First-principles data

ligand-exchange equilibrium [Ge(OH)₄] + H₄SiO₄ ⇌ [Ge(H₃SiO₄)(OH)₃] + H₂O in water, ligand, in any protonation state: silicate | ωB97M-V/SMD//B3LYP-D4 with no outer waters (remark: not checked against measurements, and ωB97M-V/SMD's mean absolute error on binding constants is 8.1 log units) | log K at 25 °C: -0.6 | standard Gibbs free energy of reaction at 25 °C: 3.6 kJ mol⁻¹
reaction in which aqueous F⁻ cleaves the Si-H bond of Si(OH)₃-H, 3 further explicit waters, etchant at 1 mol/L, associative path | ωB97M-V/SMD//B3LYP-D4 (remark: this method missed its lab check) | electronic energy of the pre-reaction complex with respect to the separated reactants: -62.5 kJ mol⁻¹ | ΔE‡_el (separated reactants → TS1, Si-F bond formation): -38.0 kJ mol⁻¹ | relative electronic energy of the first intermediate (adduct, separated reactants = 0): -50.9 kJ mol⁻¹ | second-step (Si–H bond scission) transition-state electronic energy relative to the reactants at infinite separation: 9.2 kJ mol⁻¹ | electronic energy of the second intermediate (bond cleaved, new group on the central atom) relative to the separated reactants: -11.9 kJ mol⁻¹ | electronic energy of the third saddle point (H transfer) relative to the separated-reactant limit: -7.9 kJ mol⁻¹
gaseous HfI2, name: hafnium diiodide | r²SCAN-D4//ωB97X-D3(BJ) | Eel(S = 1) − Eel(S = 0): 0.11 eV
indium phosphide (InP) [F4̄3m], Cd substituting for In at an intrinsic stacking fault (ISF) on (111), charge -1 | r2SCAN | Bader charge of Cd at the site nearest the fault plane: 0.65 e | shortest interatomic distance from Cd at the site adjacent to the fault plane (closest site): 2.564 Å | cadmium Bader net charge away from the fault (bulk-like site): 0.64 e | Cd nearest-neighbour distance far from the fault plane: 2.559 Å
OH-terminated amorphous SiO₂ (4.1 OH nm⁻²), C atom (in C8H20HfO4; bonded to 3 H and C; C-C 1.51 Å) of reacted Hf(OEt)4 (split into C6H15HfO3 (on O) and C2H5O (on Si)), coverage 0.34 per nm² | r²SCAN on r²SCAN+rVV10 geometries (remark: one small patch, and a learned potential made the glass; the surface is metastable, as it has a lower form; other products may be lower) | Q_Bader of C (ground state): -0.04 e | Q_Bader of C (final state, incl. core-hole charge): -1.11 e | increase in the adsorbate's Bader electron population with the core hole (an overestimate of the charge transfer): 0.08
conversion of singlet octahedral [TaF(OH)₅]⁻ to singlet trigonal bipyramidal [TaOF(OH)₃]⁻ in aqueous solution, balanced by liquid water | ωB97M-V/SMD//B3LYP-D4 with no outer waters (remark: not checked against measurements) | ΔG°(25 °C): 6.4 kJ mol⁻¹
pristine TiN(100), reaction [C4H9O3P]H* + RuO4 → [C4H9O3P]ORuO2(OH)* at a full inhibitor layer of butylphosphonic acid (bound by BuPO3H2 → PC4H10O3* + ½ H2; 5.6 per nm²), 1.78 nm² cell, gas at 10 Pa | transition-state theory on optB88-vdW//r²SCAN+rVV10 (remark: not checked against measurements; an unconfirmed saddle; its electronic state is in doubt; the adsorbed precursor is ionized, so this holds only at about one per cell; with estimated vibrations) | Arrhenius activation energy for reaction from the adsorbed state (250 °C): 1.36 eV | log10 of the forward rate constant from the adsorbed state (s⁻¹) at 250 °C: -2.3
a rearranged form of hydroxylated hexagonal La2O3(0001), with OH, after adsorbing 3.3 HF per nm², 1.20 nm² cell | r²SCAN+rVV10 (remark: a rebuilt layer, which a real surface needn't reach) | mean QTAIM (Bader) atomic charge in the starting surface, surface La subsequently bonded to 1 added F: 2.12 e | mean Bader charge of surface La bonded to 1 added F, after modification: 2.17 e | mean La–O back-bond length before modification, for back bonds that stay intact, surface La bonded to 1 of the added F: 2.448 Å | average length of the unbroken La–O back bonds after surface modification, for surface La atoms with 1 added F attached: 2.462 Å
the gas-phase oxygen transfer MoO3 + CO → MoO2 + CO2 | ωB97M-V//ωB97X-D3(BJ) | Eckart tunneling coefficient of the highest-lying TS along the singlet reaction path at 100 °C: 1 | Eckart tunneling coefficient of the highest-lying TS along the singlet reaction path at 200 °C: 1 | Eckart tunneling coefficient of the highest-lying TS along the singlet reaction path at 300 °C: 1 | Eckart tunneling coefficient of the highest-lying TS along the singlet reaction path at 400 °C: 1
Cl substituted for Al at the (211) twin boundary of θ-phase CuAl₂, substituting on the most compressed Al site, one solute atom per 0.74 nm² | r2SCAN (remark: not checked against measurements) | energy of the segregated solute minus that of the solute on a substitutional site in bulk CuAl₂: -0.17 eV
amorphous oxide with a metal composition of In:Ga:Zn = 1:2:1, O atom (bonded to 2 Ga and 1 Zn; 2.74 Å from the defect) at an O vacancy (charge +2; the missing O was bonded to 1 In and 2 Ga; nearest metals Ga at 2.1 Å, In at 2.4 Å, Ga at 2.5 Å, Ga at 3.2 Å and Ga at 3.4 Å) | r2SCAN (remark: such values missed their lab check; a learned potential made the glass) | electric quadrupole coupling constant C_Q of the O-17 nucleus: 5.66 MHz | asymmetry ηQ of the quadrupole coupling tensor: 0.39
otherwise clean Si₀.₇₅Ge₀.₂₅(001)-2×1, reaction Cl* + H* → HCl(g) (recombinative desorption) at neighbouring atoms of two dimers in one row (Si-Cl and Si-H), 2.41 nm² cell | HSE06-D3(BJ)//r²SCAN+rVV10 (remark: not checked against measurements; one random arrangement of the alloy) | ΔE_rxn (separated products): 2.56 eV
amorphous oxide with a metal composition of In:Ga:Zn = 2:1:1, Zn atom (bonded to 5 O; to 4 O without the defect; 2.29 Å from the defect) at interstitial H (charge -1; as a hydroxyl; nearest metals Zn at 2.1 Å, Zn at 2.3 Å, Ga at 2.3 Å, In at 2.7 Å and In at 3.0 Å) | r2SCAN (remark: such values missed their lab check; a learned potential made the glass; it may ionize in a larger cell; metals trap two of the electrons, and in HSE06 such forms are almost never as stable as charge +1) | ⁶⁷Zn NMR quadrupolar coupling parameter C_Q: 17.6 MHz | asymmetry ηQ of the quadrupole coupling tensor: 0.71
a-InGaZnO₄ obtained at a quenching rate of 3 K ps⁻¹, O atom (bonded to 3 Ga; 3.84 Å from the defect) at interstitial H (charge -1; as H on metal; nearest metals In at 1.7 Å, Zn at 2.5 Å, Ga at 2.7 Å, Ga at 2.7 Å and Ga at 3.6 Å) | r2SCAN (remark: such values missed their lab check; a learned potential made the glass; usually not the lowest form at this charge; includes a lasting rearrangement of the glass) | electric quadrupole coupling constant C_Q of the O-17 nucleus: 3.46 MHz | asymmetry ηQ of the quadrupole coupling tensor: 0.60
aluminum (Al) [Fm3̄m], randomly distributed H interstitials, 2.9 per 100 lattice sites, atoms at rest, averaged over directions | PBEsol + Kubo-Greenwood (remark: not checked against measurements) | ρ_res: 2.3 μΩ cm | residual resistivity per unit defect concentration: 0.80 μΩ cm per % of sites
single Zr adatom on L12-Zr₃Al(100) with mixed Al/Zr termination, top atoms shifted to the lowest form found in the cut's own cell | r2SCAN (remark: this method missed its lab check on pure metals' adatoms; its lowest form is Zr on Al's site plus Al adatom; may include the magnetism of the slab's underside; uses lower magnetic states in which it wasn't relaxed) | barrier height for migration: 0.94 eV | sum of formation and migration energies for diffusion, stoichiometric composition at 300 °C: 2.23 eV | migration barrier counted from the lowest metastable state on its path: 0.75 eV
1L-WS₂ on polar 1L-CuInP₂S₆, 2×2 on 1×1 cells, the polar layer strained to fit, the polar layer's dipole away from WS2, which lies on its side without the Cu | rev-vdW-DF2 with spin-orbit coupling (remark: not checked against measurements) | E_VBM(WS₂) − E_VBM(polar layer): 0.812 eV | Ev of WS₂ (vacuum level below the polar layer set to zero): -5.316 eV
cubic yttrium oxide, Hf_{Y} defect, charge +1, on the Y site with 6 O at 2.25 to 2.33 Å, atom: O with 1 Hf at 2.09 Å and 3 Y at 2.32 to 2.39 Å, 2.1 Å from the defect | PBEsol ΔSCF on r²SCAN geometries (remark: such values missed their lab check) | EB(O 1s) − EB(O 1s, perfect crystal): 0.58 eV
gaseous VBr2⁻, quintet, anion of: vanadium dibromide | B2GP-PLYP-D3(BJ)//ωB97X-D3(BJ) | spin-state splitting E_triplet − E_quintet (no ZPE): 0.64 eV
amorphous oxide with a metal composition of In:Ga:Zn = 2:2:1, H atom (of a hydroxyl; nearest O at 0.973 and 2.05 Å; its O has Ga at 1.86 Å (which has 4 O), In at 2.31 Å (6 O), Zn at 2.39 Å (5 O)) at interstitial H (charge +1; as a hydroxyl; nearest metals Ga at 2.4 Å, In at 2.5 Å, Zn at 2.8 Å, Ga at 2.9 Å and In at 3.4 Å) | r2SCAN (remark: such values missed their lab check, which had only other elements; a learned potential made the glass) | ²H quadrupole coupling constant C_Q: 0.275 MHz | asymmetry ηQ of the quadrupole coupling tensor: 0.05
titanium carbide (TiC) [Fm3̄m], slip by 1/2[110] on the (001) plane | r2SCAN | Burgers vector magnitude of the slip: 3.060 Å
pristine molybdenum (110) substrate, surface Mo atom (bonded to 10 Mo, and to 2 O of the adsorbate; 0.1 Å above the adsorbate-free surface's top heavy atom) beside intact adsorbed hexafluoroacetylacetone (enol), coverage 0.89 per nm² | r²SCAN+rVV10 | minimum Mo–Mo bond length: 2.67 Å | longest Mo–Mo bond: 3.26 Å | shortest Mo–O bond length to the adsorbate: 2.20 Å | d_max(Mo–O_ads): 2.31 Å
polar dissociation of an isolated IrClBr molecule to IrBr⁺ and Cl⁻ by electron impact | B2GP-PLYP-D3(BJ)//ωB97X-D3(BJ) (remark: not checked against measurements) | thermodynamic energy threshold E_thr at 0 K: 9.20 eV
monoclinic hafnium oxide [P2₁/c], W_{Hf} defect, charge +2, no free-carrier scattering, 1e20 defects/cm³, averaged over directions | PBEsol (partly with r²SCAN force constants) + T-matrix and Boltzmann transport (remark: the same calculation in r2SCAN missed its lab check on dopants that give free carriers; the change in the bonds probably reaches beyond the atoms calculated; the host's anharmonic force constants fit less well than usual) | lattice thermal conductivity at 300 K with defect scattering from the mass difference only: 13.1 W/m-K